We ran r2SCAN+U on CoMoCl6 [C2, No. 5] (remark: the magnetic order is undecided) and found that its net moment is 0.12 μB/atom.
We ran PBE on Ta4NbSi2B [Cc, No. 9] and found that its net moment is 0.00 μB/atom.
We ran a test of r2SCAN's magnetic order (no splitting calculated) on TlCr3V2S8 [Cm, No. 8] and found that its mean altermagnetic splitting in HSE06 is 0.000 eV.
When Hf4Ni7Ga4 [P-43m] is calculated with PBE, the bulk modulus is 151 GPa.